compound & symmetry & experimental value & functional & remark & enthalpy of formation [eV atom⁻¹] \\
\hline
Sn$_2$GeSiAs$_4$ & I-42m & - & r²SCAN+SOC & doubtful: it includes the strain energy of another functional's geometry & 0.16 \\
Cu$_5$Ni & P4/mmm & - & r2SCAN meta-GGA & - & 0.02 \\
Na$_2$Zn$_2$GeSn & P-6m2 & - & GGA-PBEsol & - & -0.04 \\
InAl$_2$As$_2$Bi & P3m1 & - & MS2 & - & -0.23 \\
TaRuP & F-43m & - & r2SCAN meta-GGA & - & -0.61 \\
Cd$_3$HgS$_3$Te & Cm & - & PET-MAD-S 1.6 (machine-learned potential) & - & -0.61 \\
Ge5S3Se2 & Immm & - & GGA-PBEsol & - & -0.26 \\
HfZrRh$_6$ & P4/mmm & - & rev-vdW-DF2 & doubtful: it includes the strain energy of another functional's geometry & -0.70 \\
W3TiSi8 & P4/mmm & - & AM05 & doubtful: it includes the strain energy of another functional's geometry & -0.53 \\
ScLa$_2$Y & I-4m2 & - & mBEEF & - & 0.07 \\
BaPdPbSi2 & I4mm & - & r2SCAN meta-GGA & - & -0.43 \\
FrScSe$_2$ & P6$_3$/mmc & - & AM05+SOC & doubtful: it includes the strain energy of another functional's geometry & -1.49 \\
SnCd$_3$Se$_2$Te$_2$ & R3m & - & N12 & doubtful: it includes the strain energy of another functional's geometry & -0.29 \\
orthorhombic ScMgLa₂ & No. 25 & - & r²SCAN+SOC & - & 0.05 \\
CaTi$_2$Se$_5$ & C2 & - & MACE-MPA-0 (machine-learned potential) & doubtful: it relaxed to a cell whose proportions differ from the given one's by over 8% & -1.15 \\
Zr$_3$Si & Pm-3n & Zr3Si (P42/n): formation enthalpy -52 kcal/mol (single crystal, 298.15 K) & GGA-PBEsol & - & -0.41 \\